GeSi2N4 in Imma; PBEsol; conduction-band effective mass 0.32 m_0
lanthanum tantalate (LaTaO4) in Cmmm; LDA; conduction-band effective mass 0.80 m_0
Ga4Al2P5As in Pmm2; r2SCAN; conduction-band effective mass 0.38 m_0
La2YScO6 in Amm2, at 15 GPa; PBEsol (remark: doubtful); conduction-band effective mass 2.24 m_0
strontium aluminum niobate (Sr2AlNbO6) in P4/mmm, -3% biaxial strain in the (100) plane; rSCAN (remark: doubtful); conduction-band effective mass 0.42 m_0
zinc metastannate (ZnSnO3) in R32, started as R32; PBEsol; conduction-band effective mass 0.18 m_0
NaGaSe2 in I-42d; PBE; conduction-band effective mass 0.21 m_0
Zr6HfGeO16 in C2; PBE; conduction-band effective mass 1.64 m_0
MgPb3O4 in I4mm, +2.25% biaxial strain in the (001) plane; LDA; conduction-band effective mass 0.39 m_0
antimony trioxide (Sb2O3) in Fd-3m; GLLB-SC; conduction-band effective mass 0.60 m_0
cesium tetrabromopalladate(II) (Cs2PdBr4) in P4/mmm; RPBE; conduction-band effective mass 1.46 m_0
Ca2BiTaO6 in Pmm2; TPSS; conduction-band effective mass 2.06 m_0
ordered AlP0.6As0.4 in I-4m2; PBE (remark: doubtful); conduction-band effective mass 0.39 m_0
NaLaPI in P4/mmm; PBEsol (remark: doubtful: the gap is so narrow that the bands may be inverted); conduction-band effective mass 0.15 m_0
Cu3TeS3Cl in R3m, -2.4% biaxial strain in the (10-10) plane, other dimensions held; PW91; conduction-band effective mass 0.60 m_0
BaS2 in C2/c, +4.5% shear strain between [100] and [010]; PBE (remark: doubtful); conduction-band effective mass 0.45 m_0